With HSE06 ΔSCF, we obtain for an O atom (bonded to 1 Si at 1.61 Å and 1 In at 2.00 Å with an angle of 132°; 1.8 Å from the defect's centre; 0.9 Å into the amorphous SiO2 from the interface) at an O vacancy with added 2 H (charge +2; 1.0 Å into the amorphous SiO2 from the interface) in a stack of amorphous SiO2 on an amorphous InGaZnO4 substrate (remark: atoms' shifts narrowly missed their lab check; one small model of the interface; includes a wider rearrangement of the stack; includes this model's interface dipole) a core-level O 1s binding-energy shift (relative to the mean line inside the amorphous InGaZnO4 without the defect) of 1.40 eV.

With PBEsol ΔSCF on r2SCAN geometries, we obtain for an O atom (bonded to 3 Hf at 1.99 to 2.23 Å; 2.2 Å from the defect's centre; 3.8 Å into the monoclinic HfO2(010) from the electrode's outer plane) at an O vacancy (1.6 Å into the monoclinic HfO2(010) from the electrode's outer plane) in a stack of monoclinic HfO2(010) sandwiched between TiN(001) electrodes with an excess of 7.5 O atoms/nm² (remark: atoms' shifts narrowly missed their lab check; one small model of the interface; a lower structure may be missing; the shift's zero is unsure by a few tenths of an eV) a core-level O 1s binding-energy shift (relative to the mean line 3 to 5.5 Å from the metal in the monoclinic HfO2(010) without the defect) of 0.30 eV, an initial-state part of the O 1s shift (relative to the mean line 3 to 5.5 Å from the metal in the monoclinic HfO2(010) without the defect) of 0.34 eV and a final-state (screening) part of the O 1s shift (relative to the mean line 3 to 5.5 Å from the metal in the monoclinic HfO2(010) without the defect) of -0.04 eV.

With r2SCAN ΔSCF on HSE06 geometries, we obtain for an O atom (bonded to 2 Si at 1.62 Å with an angle of 146°; 2.5 Å into the amorphous SiO2 from the Si/SiO2 interface at the channel's upper face) in a stack of HfO2/SiO2 on Si(001) (remark: atoms' shifts narrowly missed their lab check; one small model of the interface) a core-level O 1s binding-energy shift (relative to the mean line inside the amorphous SiO2 on the channel's upper face) of -0.01 eV.

Calculations on an O atom (bonded to 2 Si at 1.61 Å with an angle of 144°; 5.7 Å into the amorphous SiO2 from the interface) in a stack of Si0.75Ge0.25(001)/SiO2 heterostructure with the Si0.75Ge0.25 epitaxially strained to Si with HSE06 ΔSCF (remark: atoms' shifts narrowly missed their lab check; one small model of the interface; the alloy is an ordered stand-in) yield a core-level O 1s binding-energy shift (relative to the mean line inside the amorphous SiO2) of -0.01 eV.

With r2SCAN ΔSCF, we obtain for an O atom (neighbours In at 2.09 Å (which has 6 O), In at 2.15 Å (6 O), In at 2.18 Å (6 O), In at 2.32 Å (6 O)) in amorphous In2O3 (defect-free, quenched sample 2) (remark: not checked against measurements; a learned potential made the glass) a core-level O 1s binding-energy shift (relative to its element's mean in the defect-free film) of -0.01 eV.

Calculations on an O atom (neighbours Zn at 2.03 Å (which has 4 O), In at 2.15 Å (5 O), In at 2.28 Å (5 O), In at 2.32 Å (5 O); 2.6 Å from the defect) at an O vacancy (charge +2; the missing O was bonded to 4 In and 1 Zn; nearest metals Zn at 2.2 Å, In at 2.5 Å, In at 2.6 Å, In at 2.7 Å and In at 2.8 Å) in a-InZnO (In:Zn = 5:1) with HSE06 ΔSCF on r2SCAN geometries (remark: not checked against measurements; a learned potential made the glass; without the cell's charged background, about 0.2 eV higher per unit of positive charge) yield a core-level O 1s binding-energy shift (relative to its element's mean in the defect-free film) of 0.35 eV.

Calculations on an O atom (of a hydroxyl; neighbours Ga at 1.89 Å (which has 4 O), Ga at 1.95 Å (5 O); H at 0.974 Å; 0.97 Å from the defect) at interstitial H (charge -1; as a hydroxyl; nearest metals Ga at 2.5 Å, Ga at 2.5 Å, Ga at 2.6 Å, Ga at 2.7 Å and Ga at 2.7 Å) in Ga2O3 with an amorphous structure with HSE06 ΔSCF on r2SCAN geometries (remark: a learned potential made the glass; metals trap two of the electrons, and in HSE06 such forms are almost never as stable as charge +1; includes a lasting rearrangement of the glass; without the cell's charged background, about 0.2 eV higher per unit of positive charge) yield a core-level O 1s binding-energy shift (relative to its element's mean in the defect-free film) of 1.95 eV.

With r2SCAN ΔSCF, we obtain for an O atom (bonded to 2 Zr at 2.02 to 2.04 Å and 1 W at 2.17 Å; 2.7 Å from the defect's centre; 2.1 Å into the orthorhombic Hf0.5Zr0.5O2 from the electrode's outer plane that the polarization points towards) at Cl on O's site (1.5 Å into the orthorhombic Hf0.5Zr0.5O2 from the electrode's outer plane that the polarization points towards) in a stack of W(001)/Hf0.5Zr0.5O2 (orthorhombic)/W(001) + 6.0 O/nm² (remark: atoms' shifts narrowly missed their lab check; one small model of the interface; the stack has a lower, rebuilt form; includes a wider rearrangement of the stack; the shift's zero is unsure by a few tenths of an eV) a core-level O 1s binding-energy shift (relative to the mean line 3 to 5.5 Å from the metal in the orthorhombic Hf0.5Zr0.5O2 without the defect) of -0.32 eV.

Calculations on an O atom (in O4Ru; bonded to Ru, and to Si of the surface) of reacted RuO4 (turned into CH3O4Ru (with CH3 from the slab, on Si)) on amorphous SiO2 with 2.1 OSiMe3 and 2.1 OH per nm² (coverage 0.69 per nm²) with HSE06 ΔSCF on r2SCAN+rVV10 geometries (remark: not checked against measurements; one small patch, and a learned potential made the glass; the surface is metastable, as it has a lower form; other products may be lower) yield a core-level O 1s binding-energy shift (relative to O bonded to Ru in gaseous RuO4) of -2.97 eV.

With r2SCAN ΔSCF, we obtain for an O atom (bonded to 1 Al at 1.89 Å, 2 Hf at 2.07 to 2.16 Å and 1 Ti at 2.22 Å; bonded to the added Al; 2.1 Å into the amorphous HfO2 from the electrode's outer plane) at Al on N's site (2.3 Å into the amorphous HfO2 from the electrode's outer plane) in a stack of a-HfO2 and a-SiO2 between two TiN(001) electrodes (+1.7 O/nm²) (remark: atoms' shifts narrowly missed their lab check; one small model of the interface; includes a wider rearrangement of the stack; atoms move off their sites) a core-level O 1s binding-energy shift (relative to the same atom without the defect) of 1.35 eV.

Calculations on an O atom (in CH4AlO; bonded to H and Al; accepting an H bond from O) of the adsorbed product of the step O-AlMe2* + H2O → O-AlMe(OH)* + CH4 (earlier: AlMe3 monomer binds at O-H and loses Me as CH4) on non-crystalline InGaZnO4 carrying 6.9 OH per nm² of surface (surface coverage 0.86 nm⁻²) with r2SCAN ΔSCF on r2SCAN+rVV10 geometries (remark: not checked against measurements; one small patch, and a learned potential made the glass; the surface is metastable, as it has a lower form; the product may have lower forms) yield a core-level O 1s binding-energy shift (relative to O bonded to 2 H in gaseous H2O) of -4.26 eV, an initial-state part of the O 1s shift (relative to O bonded to 2 H in gaseous H2O) of -1.58 eV and a final-state (screening) part of the O 1s shift (relative to O bonded to 2 H in gaseous H2O) of -2.68 eV.

With HSE06 ΔSCF, we obtain for an O atom (bonded to 1 Ga at 1.81 Å, 1 Zn at 1.87 Å and 1 In at 2.15 Å; 4.9 Å from the defect's centre; 1.8 Å into the amorphous In3GaZn2O8 from the interface) at an O vacancy (charge 0; 0.1 Å into the amorphous In3GaZn2O8 from the interface) in a stack of amorphous Al2O3 on an amorphous In3GaZn2O8 substrate (remark: atoms' shifts narrowly missed their lab check; one small model of the interface; not converged with the cell's size) a core-level O 1s binding-energy shift (relative to the mean line inside the amorphous In3GaZn2O8 without the defect) of -0.80 eV.

Calculations on an O atom (neighbours Zn at 1.95 Å (which has 4 O), Ga at 1.98 Å (5 O), Zn at 2.08 Å (4 O), In at 2.48 Å (6 O)) in amorphous In-Ga-Zn-O (In:Ga:Zn = 1:1:2) (sample 6, generated by quenching, no defect introduced) with r2SCAN ΔSCF (remark: not checked against measurements; a learned potential made the glass) yield a core-level O 1s binding-energy shift (relative to its element's mean in the defect-free film) of -0.34 eV.

Calculations on a surface O atom (bonded to H and 2 La, and to Mo of the adsorbate; donating an H bond to O; 0.3 Å below the adsorbate-free surface's top heavy atom) beside the adsorbed product of the step O-H* + MoO2Cl2 → O-MoO2Cl* + HCl on hydroxyl-terminated hexagonal La2O3(0001) with a surface OH density of 10.0 nm⁻² (surface coverage 0.83 nm⁻²) with PBEsol ΔSCF on r2SCAN+rVV10 geometries (remark: its lab check passed, but had no case like this; one of several forms of this termination; the surface is metastable, as it has a lower form; the substrate's O line converged slowly; the product may have lower forms; a little less sure, as it converged slowly) yield a core-level O 1s binding-energy shift (relative to the substrate's own line) of 2.91 eV.

Calculations on an O atom (in CH3O3S; bonded to S, and to Hf of the surface; one of 2 alike) of reacted MeSO3H (split into CH3O3S (on Hf) and H (on O)) on non-crystalline HfO2 carrying 6.7 OH per nm² of surface (surface coverage 0.84 nm⁻²) with r2SCAN ΔSCF on r2SCAN+rVV10 geometries (remark: not checked against measurements; one small patch, and a learned potential made the glass; other products may be lower) yield a core-level O 1s binding-energy shift (relative to O bonded to S in gaseous MeSO3H) of -2.21 eV, an initial-state part of the O 1s shift (relative to O bonded to S in gaseous MeSO3H) of -0.47 eV and a final-state (screening) part of the O 1s shift (relative to O bonded to S in gaseous MeSO3H) of -1.74 eV.

Calculations on an O atom (of a hydroxyl; neighbours Zn at 2.12 Å (which has 4 O), Zn at 2.18 Å (4 O), In at 2.22 Å (5 O); H at 0.972 Å; 0.97 Å from the defect) at interstitial H (charge +1; as a hydroxyl; nearest metals Zn at 2.5 Å, Zn at 2.6 Å, In at 2.7 Å, In at 3.0 Å and Zn at 3.3 Å) in amorphous In-Ga-Zn-O (In:Ga:Zn = 5:1:6) with LAK ΔSCF on r2SCAN geometries (remark: a learned potential made the glass; without the cell's charged background, about 0.2 eV higher per unit of positive charge) yield a core-level O 1s binding-energy shift (relative to its element's mean in the defect-free film) of 2.14 eV.

Calculations on a Si_{Hf} center in ordered Hf0.5Zr0.5O2 (Pc) (polar orthorhombic phase, Hf and Zr in alternate (001) planes, charge 0, atom: O with 2 Zr at 2.04 to 2.17 Å and 1 Hf at 2.07 Å, 2.4 Å from the defect) with r2SCAN ΔSCF (remark: such values missed their lab check) yield a core-level O 1s binding-energy shift (relative to the same site in the perfect crystal) of -0.77 eV, a core-level O 1s binding-energy shift (relative to the mean over O's sites in the perfect crystal) of -0.55 eV, an initial-state part of the O 1s shift (relative to the same site in the perfect crystal) of -0.71 eV and a final-state (screening) part of the O 1s shift (relative to the same site in the perfect crystal) of -0.06 eV.

With HSE06 ΔSCF, we obtain for an O atom (bonded to 3 Hf at 1.99 to 2.07 Å; 3.7 Å from the defect's centre; 3.3 Å into the amorphous HfO2 from the interface) at an O vacancy (charge 0; 5.5 Å into the amorphous HfO2 from the interface) in a stack of amorphous HfO2 on an amorphous SiO2 substrate (remark: atoms' shifts narrowly missed their lab check; one small model of the interface) a core-level O 1s binding-energy shift (relative to the mean line inside the amorphous HfO2 without the defect) of -0.39 eV.

Calculations on an O atom (bonded to 4 Al at 1.85 to 1.93 Å; 5.6 Å into the amorphous Al2O3 from the interface) in a stack of Al2O3 on As-terminated In0.5Ga0.5As(001) with HSE06 ΔSCF (remark: atoms' shifts narrowly missed their lab check; one small model of the interface; the alloy is an ordered stand-in) yield a core-level O 1s binding-energy shift (relative to the mean line inside the amorphous Al2O3) of -0.39 eV.

With HSE06 ΔSCF on r2SCAN+rVV10 geometries, we obtain for an O atom (in C5H3F6O2; bonded to C, and to Si of the surface; accepting an H bond from O) of reacted hexafluoroacetylacetone (enol) (turned into C5H3F6O2 (with H from the slab, on Si)) on Si0.5Ge0.5(100)-(2×1), with one H on each dimer atom (coverage 0.82 per nm²) (remark: not checked against measurements; one random arrangement of the alloy; other products may be lower) a core-level O 1s binding-energy shift (relative to O bonded to C in gaseous Hhfac) of -1.93 eV.

Calculations on B on Mg's site in MgO (Fm-3m) (charge +1, atom: O with 5 Mg at 2.00 to 2.06 Å, 2.9 Å from the defect) with r2SCAN ΔSCF (remark: such values missed their lab check) yield a core-level O 1s binding-energy shift (relative to the perfect crystal) of -0.39 eV, an initial-state part of the O 1s shift (relative to the perfect crystal) of -0.43 eV and a final-state (screening) part of the O 1s shift (relative to the perfect crystal) of 0.04 eV.

Calculations on an O atom (in C2H5O3Zn; bonded to C and O) of the adsorbed product of the step O-ZnEt* + O3 → O-Zn(OOOEt)* (earlier: ZnEt2 binds at O-H and loses Et as C2H6) on hydroxylated wurtzite ZnO(0001), with 5.6 bridging OH per nm² (coverage 0.92 per nm²) with r2SCAN ΔSCF on r2SCAN+rVV10 geometries (remark: not checked against measurements; the slab has an unscreened polarization field; the product may have lower forms; less sure, as electrons probably drifted into a level that the hole pulls down) yield a core-level O 1s binding-energy shift (relative to O bonded to O in gaseous O3) of -5.38 eV and a final-state (screening) part of the O 1s shift (relative to O bonded to O in gaseous O3) of -2.27 eV.

Calculations on an O atom (in C2HF3O2; bonded to C, and to Si of the surface) of reacted CF3COOH (inserted into a surface Si-Si bond) on H-terminated Si(100)-(2×1) (one H per dimer atom) (surface coverage 0.85 nm⁻²) with PBEsol ΔSCF on r2SCAN+rVV10 geometries (remark: not checked against measurements; other products may be lower) yield a core-level O 1s binding-energy shift (relative to O bonded to C in gaseous CF3COOH) of -2.68 eV.

With r2SCAN ΔSCF on r2SCAN+rVV10 geometries, we obtain for an O atom (in C2H5O; bonded to C, and to 3 Ru of the surface) of reacted MeCHO (turned into C2H5O (with H from the slab, on Ru)) on Ru(0001), with a full layer of H in fcc hollows (coverage 0.99 per nm²) (remark: not checked against measurements; other products may be lower) a core-level O 1s binding-energy shift (relative to O bonded to C in gaseous MeCHO, after adding the adsorbate-free surface's work function) of -2.17 eV, an initial-state part of the O 1s shift (relative to O bonded to C in gaseous MeCHO, after adding the adsorbate-free surface's work function) of 2.10 eV and a final-state (screening) part of the O 1s shift (relative to O bonded to C in gaseous MeCHO, after adding the adsorbate-free surface's work function) of -4.27 eV.